Au8Ga2Ge (C2/m) / r2SCAN / ⟨q_Bader⟩(Au): -0.27 e / ⟨q_Bader⟩(Ga): 0.78 e / ⟨q_Bader⟩(Ge): 0.58 e
Sc5CoPd2 (Pbam) / r2SCAN / 3d-projected electron count per Sc site in the occupied bands: 1.9 / centroid of the occupied Sc 3d PDOS (E_F = 0): -1.74 eV / 3d-projected electron count per Co site in the occupied bands: 7.9 / centroid of the occupied Co 3d PDOS (E_F = 0): -2.04 eV / 4d-projected electron count per Pd site in the occupied bands: 9.3 / centroid of the occupied Pd 4d PDOS (E_F = 0): -3.71 eV
La3In2Sn (P-3m1) / r2SCAN / La 5d PDOS at E_F (states/eV/La atom): 0.50 / La 4f PDOS at E_F (states/eV/La atom): 0.081 / In 5s PDOS at E_F (states/eV/In atom): 0.048 / In 5p PDOS at E_F (states/eV/In atom): 0.23 / Sn 5s PDOS at E_F (states/eV/Sn atom): 0.031 / Sn 5p PDOS at E_F (states/eV/Sn atom): 0.21
perovskite BiRhO3 / r2SCAN / electron effective mass for density of states calculations: 3.5 m_0 / effective density of states for electrons at room temperature: 1.6e+20 per cm³ / energy difference between the first and second conduction bands: 0.00 eV / hole effective mass m_p*: 1.8 m_0 / valence-band density-of-states effective mass: 4.6 m_0 / N_V (300 K): 2.5e+20 per cm³
RbAgYBr5 (C2/c) / r2SCAN+rVV10 / distance to the convex hull: 48 meV/atom / cohesion energy: 3.63 eV/atom / calculated density: 4.13 g/cm³
Ti2Cr4Ga3C3 (C2/c) / r2SCAN / Ti 3d PDOS at E_F (states/eV/Ti atom): 0.55 / Cr 3d PDOS at E_F (states/eV/Cr atom): 0.70 / Ga 4s PDOS at E_F (states/eV/Ga atom): 0.024 / Ga 4p PDOS at E_F (states/eV/Ga atom): 0.17 / C 2p PDOS at E_F (states/eV/C atom): 0.069
La3RuIn (P2_1/m) / r2SCAN / atomic volume: 30.3 A^3/atom
CsAgScCl5 (C2/c) / r2SCAN+rVV10 / 5p-projected electron count per Cs site in the occupied bands: 6.0 / barycentre of the filled part of the Cs 5p band referenced to the valence band edge E_v: -6.50 eV / 4d-projected electron count per Ag site in the occupied bands: 9.9 / barycentre of the filled part of the Ag 4d band referenced to the valence band edge E_v: -1.58 eV / 3d-projected electron count per Sc site in the occupied bands: 1.5 / 3p-projected electron count per Cl site in the occupied bands: 5.6
BaInF5 (P2_1/c) / r2SCAN / modulus of rigidity: 21.6 GPa / Young's modulus E: 56.3 GPa / Poisson ratio: 0.30 / calculated density: 5.07 g/cm³ / K: 46.9 GPa / universal elastic anisotropy (A_U): 1.1
KNaBeF4 (P2_1/m) / r2SCAN / distance to the convex hull: 20 meV/atom / cohesion energy: 4.59 eV/atom / calculated density: 2.74 g/cm³
LaNiRhSi2 (I-4m2) / r2SCAN / magnetic polarization J: 0.13 T / spin polarisation at the Fermi level: 6 %
Zn2MnBr6 (Ibam) / r2SCAN+SOC / MAE per unit volume: 0.092 MJ/m³ / magnetocrystalline anisotropy (MCA): 0.16 meV per magnetic atom
HfPdZn4 (P6/mmm) / r2SCAN / resistivity × MFP, worst axis: 18.4 ×10⁻¹⁶ Ω m²
RbMnBrCl2 (R-3m) / r2SCAN+U+rVV10 shifted to the HSE06 gap / long-wavelength index of refraction: 1.76 / ion-clamped dielectric constant: 3.08 / RI at 589 nm: 1.79 / optical anisotropy Δn in the long-wavelength limit: 0.015 / birefringence at 589 nm: 0.015 / ν_d: 35
Fe2NbTe3 (P2_1/m) / r2SCAN+rVV10 / Nb-site V_zz: -6.39 ×10²¹ V/m² / asymmetry parameter η of the Nb EFG tensor: 0.09 / absolute value of the nuclear quadrupole coupling constant of niobium: 49.5 MHz / highest nuclear quadrupole resonance frequency of niobium: 8.24 MHz
Ca12P5N2 (C2/m) / r2SCAN+rVV10 / atomic volume: 25.7 A^3/atom
C10H17N7O2 (P-1) / r2SCAN+rVV10 / NN C–H separation: 1.09 angstrom / NN O–N separation: 1.24 angstrom / NN C–N separation: 1.30 angstrom
AgFeCl3 (C2/m) / r2SCAN+U+rVV10 / atomic volume: 21.0 A^3/atom
PuH2CP2O6 (C2/m) / r2SCAN+U / ⟨q_Bader⟩(Pu): 2.67 e / ⟨q_Bader⟩(H): 0.12 e / ⟨q_Bader⟩(C): -1.40 e / ⟨q_Bader⟩(P): 3.67 e / ⟨q_Bader⟩(O): -1.48 e
La2Ni3PtSi4 (P-4m2) / r2SCAN / mean interband ε″ (800–2500 nm): 27
knorringite (Mg3Cr2Si3O12) / r2SCAN+U / electron effective mass for density of states calculations: 32 m_0 / effective density of states for electrons at room temperature: 4.5e+21 per cm³ / energy distance to the next-lowest conduction band with the same spin orientation: 0.00 eV / hole effective mass m_p*: 4.8 m_0 / valence-band density-of-states effective mass: 6.5 m_0 / N_V (300 K): 4.2e+20 per cm³
Cs2TlRuI6 (R-3) / r2SCAN+rVV10 / Ru-site V_zz: 17.0 ×10²¹ V/m² / asymmetry parameter η of the Ru EFG tensor: 0.16 / absolute value of the nuclear quadrupole coupling constant of ruthenium: 189 MHz / highest nuclear quadrupole resonance frequency of ruthenium: 56.4 MHz / I-site V_zz: 51.4 ×10²¹ V/m² / asymmetry parameter η of the I EFG tensor: 0.10
ordered LaFeGe0.5Si0.5 (P4mm) / r2SCAN / atomic volume: 21.1 A^3/atom
La2HfO5 (C2/c) / r2SCAN / theoretical minimum direct band gap: 3.84 eV / theoretical band gap including spin-orbit coupling: 3.80 eV